DFT results

Sr3AlO4F in I4/mcm
functional: r2SCAN+D3(BJ)-ATM
remark: without LO-TO splitting
top zone-centre optical mode: 753 1/cm

Br6 Na2 Pb1 Sr1 in R3, No. 146
functional: r2SCAN+rVV10+SOC
average volume per atom: 33 A^3/atom

Se1 Sr4 Te3 in Cmmm, No. 65
functional: PBEsol
calculated minimum direct energy gap: 1.555 eV

C4 Hf1 Nb2 W1 in Pmmm, No. 47
functional: HSE06
calculated band gap: 0.0 eV

Cd1 Pb1 S3 Sn1 in P3m1, No. 156, +0.75% biaxial strain in the (0001) plane
functional: HISS
frequency of the lowest Γ-point optical mode (negative values denote imaginary frequencies): -36.65 1/cm

Cs1 Hg2 In1 Se4 in I222, No. 23
functional: LDA
remark: doubtful
reciprocal of the direction-averaged inverse hole effective mass: 0.967 mₑ

Al2 Ca3 Se6 in R3, No. 146
functional: PBEsol
formation energy: -1.3 eV atom⁻¹

WNi4 in I4/m
functional: MEAM (force field)
remark: without LO-TO splitting
top zone-centre optical mode: 303 1/cm

Cs2Bi2O5 in P1
functional: BEEF-vdW
formation energy: -1.3 eV atom⁻¹

Ag1 Cu5 in P-62m, No. 189, on the lattice of AgZn5
functional: LDA
DOS within ~0.2 eV of EF: 0.310 states/eV per atom

K1 Na1 Te1 in P-62m, No. 189
functional: PBEsol
remark: without LO-TO splitting
top zone-centre optical mode: 172 1/cm

TiCu3 in P4/mmm
functional: N12-SX
DOS within ~0.2 eV of EF: 0.435 states/eV per atom
mean Fermi velocity ⟨vF⟩: 7.456 10⁵ m/s

Ga1 Ir1 V1 in I4mm, No. 107
functional: PBEsol
C13: 187.2 GPa
C33: 236.6 GPa
C44: 125.2 GPa
Drude ħω_p (rms average over x, y and z): 4.128 eV
intraband plasma frequency ωp (E ∥ ab): 3.510 eV
ωp ∥ c: 5.147 eV

Si1 Sn9 in R3m, No. 160, +1% biaxial strain in the (0001) plane
functional: PBEsol
frequency of the lowest Γ-point optical mode (negative values denote imaginary frequencies): 26.04 1/cm

Nb1 Rb3 Se4 in I-43m, No. 217
functional: PET-OMat-S (machine-learned potential)
remark: without LO-TO splitting
top zone-centre optical mode: 298 1/cm

As1 H4 Sb3 Sr4 in Cm, No. 8
functional: ωB97X
calculated band gap: 4.8 eV

Al1 P1 in I4mm, No. 107
functional: SCAN
DOS within ~0.2 eV of EF: 0.264 states/eV per atom
mean Fermi velocity ⟨vF⟩: 6.693 10⁵ m/s

LaFe2SiP in I4mm
functional: r2SCAN
frequency of the lowest Γ-point optical mode (negative values denote imaginary frequencies): 141.7 1/cm

Be7 Cd1 S5 Se3 in P3m1, No. 156, +1.5% biaxial strain in the (0001) plane
functional: r2SCAN
average volume per atom: 17 A^3/atom

As3 In7 P2 Sb2 in R3m, No. 160
functional: PBEsol+D3(BJ)
remark: doubtful: it includes the strain energy of another functional's geometry
formation energy: 0.0 eV atom⁻¹

B4 Co2 Ta1 in Immm, No. 71
functional: r2SCAN
remark: without LO-TO splitting
top zone-centre optical mode: 823 1/cm

Ba2 S3 in P-1, No. 2
functional: PBEsol
formation energy: -1.7 eV atom⁻¹

Ga3C in R-3m, on the lattice of Al3C
functional: r2SCAN
bulk resistivity × MFP, basal plane: 8.357 10⁻¹⁶ Ω m²
ρ × λ parallel to the c axis: 11.32 10⁻¹⁶ Ω m²

O8 Si1 Sn1 Zn4 in F-43m, No. 216
functional: HSE06
calculated band gap: 3.2 eV

Sc2GeO in P63/mmc
functional: MACE-MPA-0 (machine-learned potential)
Voigt–Reuss–Hill shear modulus: 54.05 GPa
VRH-averaged elastic modulus E: 141.1 GPa
C11: 195.9 GPa
C12: 82.30 GPa
C13: 88.59 GPa
C33: 176.4 GPa

Ga1 In1 S2 Se1 in Cmc2_1, No. 36, -2.25% uniaxial strain along [010]
functional: r2SCAN+rVV10
average volume per atom: 23 A^3/atom

Cl1 F5 Ti1 Zr1 in I4mm, No. 107
functional: SevenNet-l3i5 (machine-learned potential)
remark: not the ground state
formation energy: -3.1 eV atom⁻¹

Au1 Mg1 Zn2 in I-4m2, No. 119
functional: HSE06
calculated band gap: 0.0 eV

Ti3MoSi2 in P-3m1
functional: PET-OMat-S (machine-learned potential)
Voigt–Reuss–Hill shear modulus: 61.33 GPa
VRH-averaged elastic modulus E: 163.1 GPa
C11: 253.6 GPa
C12: 157.7 GPa
C13: 63.01 GPa
C33: 365.4 GPa

Br6 Ni1 Sr1 in R-3m, No. 166
functional: HSE06
remark: doubtful: it relaxed to a cell whose proportions differ from the given one's by over 8%
formation energy: -1.0 eV atom⁻¹

AuBe5-type ZrNi5 in F-43m, No. 216
functional: HSE06
calculated band gap: 0.0 eV
measured: band gap = 0 eV (AuBe5 type, a metal, no gap)

RuRh2In in Fm-3m
functional: HSE06
formation energy: -0.2 eV atom⁻¹